Computed values

Al6PdZr2 (P-3m1)
functional: r2SCAN
mean atomic volume: 17.1 Å³/atom